Calculated properties

- LiCuAl (space group P6<sub>3</sub>/mmc), wavelength: 250, thickness: 10: GGA-PBEsol plasma energy (minimum over polarisation directions) 6.78 eV, ratio of the two largest principal plasma energies (smaller/larger) 0.93, reflectance at 250 nm 68 %, plasmonic figure of merit −ε′/ε″ at 250 nm 1.64, CIELAB L* 82, a* (CIE 1976 L*a*b*) 5
- KNi<sub>2</sub>In<sub>9</sub> (space group P6/mmm), wavelength: 633, thickness: 10: GGA-PBEsol plasma energy (minimum over polarisation directions) 3.56 eV, ratio of the two largest principal plasma energies (smaller/larger) 0.75, reflectance at 633 nm 70 %, plasmonic figure of merit −ε′/ε″ at 633 nm 0.63, CIELAB L* 86, a* (CIE 1976 L*a*b*) 1
- Ta3N4 (space group Pm-3m): r2SCAN meta-GGA plasma energy (minimum over polarisation directions) 7.78 eV, α<sub>sol</sub> (flat surface) 31 %, plasmonic figure of merit −ε′/ε″ at 633 nm 1.54, reflectance at 633 nm 62 %
- CaMg4B (space group P-3m1), wavelength: 633, thickness: 10: GGA-PBEsol plasma energy (minimum over polarisation directions) 2.90 eV, ratio of the two largest principal plasma energies (smaller/larger) 1, reflectance at 633 nm 90 %, plasmonic figure of merit −ε′/ε″ at 633 nm 3.49, CIELAB L* 95, a* (CIE 1976 L*a*b*) 1
- SnSb (space group P-3m1), wavelength: 633, thickness: 10: r2SCAN meta-GGA plasma energy (minimum over polarisation directions) 3.52 eV, ratio of the two largest principal plasma energies (smaller/larger) 0.99, reflectance at 633 nm 84 %, plasmonic figure of merit −ε′/ε″ at 633 nm 1.49, CIELAB L* 94, a* (CIE 1976 L*a*b*) 0.00
- HfBr<sub>3</sub> (space group P6<sub>3</sub>/mcm): r2SCAN meta-GGA plasma energy (minimum over polarisation directions) 0.51 eV, α<sub>sol</sub> (flat surface) 71 %, plasmonic figure of merit −ε′/ε″ at 633 nm 0.00, reflectance at 633 nm 33 %, ΔR between polarizations at 633 nm 62 points
- CaBiI (space group P4/nmm): r2SCAN meta-GGA plasma energy (minimum over polarisation directions) 0.44 eV, α<sub>sol</sub> (flat surface) 42 %, plasmonic figure of merit −ε′/ε″ at 633 nm 0.23, reflectance at 633 nm 65 %, T<sub>vis</sub> (daylight, 10 nm thick film) 80 %
- MgSc<sub>3</sub>Hf<sub>4</sub>N<sub>8</sub> (space group R-3m): r2SCAN meta-GGA plasma energy (minimum over polarisation directions) 5.76 eV, α<sub>sol</sub> (flat surface) 36 %, plasmonic figure of merit −ε′/ε″ at 633 nm 2.62, reflectance at 633 nm 72 %, ΔR between polarizations at 633 nm 7 points, ratio of the two largest principal plasma energies (smaller/larger) 1